First-principles data

r2SCAN ΔSCF on r2SCAN+rVV10 geometries gives a surface W atom (bonded to 10 W, and to N and Ta of the adsorbate; 0.2 Å above the adsorbate-free surface's top heavy atom; one of 2 alike) beside intact adsorbed Ta(NMe2)5 on bare W(110) (coverage 0.88 per nm²) (remark: its lab check passed, but had no case like this; partly dissociated, with a bond stretched by over 18%; at best metastable, as a reacted form is lower) a BE(W 4f7/2) relative to the Fermi edge with single-line experimental calibration of 31.27 eV, a W 4f7/2 binding energy shift relative to the substrate peak of -0.12 eV, an initial-state component of the W 4f7/2 binding energy shift with respect to the substrate line of -0.02 eV and a final-state contribution to the W 4f7/2 core-level shift relative to the substrate peak of -0.10 eV.